Calculated properties

Formula & Symmetry & Method & Result \\
\hline
TaN$_{2}$ & P2$_{1}$/c & DFT (r2SCAN) & D$_{calc}$ 11.50 g/cm3; energy relative to competing phases 324 meV/atom; crystal binding energy relative to isolated atoms 6.65 eV atom⁻¹ \\
KUWO$_{6}$ & P4/nmm & r2SCAN+U & D$_{calc}$ 6.81 g/cm3; energy relative to competing phases 37 meV/atom \\